[HSE06, with the vacuum from r²SCAN+rVV10] BiHgO2Cl(010) surface [C2/c]: ionisation energy by HSE06 = 7.28 eV, electron affinity by HSE06 at the most stable face = 4.28 eV
[HSE06, with the vacuum from r²SCAN+rVV10] chalcopyrite CdSiAs2(110) surface: ionisation energy by HSE06 = 5.30 eV, electron affinity by HSE06 at the most stable face = 3.60 eV; vs experiment: CdSiAs2 (chalcopyrite, I-42d): electron affinity = 3.85 eV
[HSE06, with the vacuum from r²SCAN+rVV10] CdCl2 [I41/amd], (101) surface, against: Si: ionisation energy by HSE06 = 8.79 eV, electron affinity by HSE06 = 4.36 eV
[HSE06, with the vacuum from r²SCAN+rVV10] GaAl3As4 [P3m1], (10-10) surface: ionisation energy by HSE06 = 5.56 eV, electron affinity by HSE06 at the most stable face = 3.49 eV
[HSE06, with the vacuum from r²SCAN+rVV10] PbSb2O6(0001) surface [P-31m]: ionisation energy by HSE06 = 6.09 eV, electron affinity by HSE06 at the most stable face = 2.69 eV
[HSE06, with the vacuum from r²SCAN+rVV10] Ag2SiO3 [P212121], (011) surface: ionisation energy by HSE06 = 5.99 eV, electron affinity by HSE06 at the most stable face = 3.97 eV
[HSE06, with the vacuum from r²SCAN+rVV10] cubic PbZrO3 [Pm-3m], (100) surface: ionisation energy by HSE06 = 5.89 eV, electron affinity by HSE06 = 2.40 eV
[HSE06, with the vacuum from r²SCAN+rVV10] RbSbF6(11-20) surface [R-3]: ionisation energy by HSE06 = 11.53 eV, electron affinity by HSE06 at the most stable face = 3.76 eV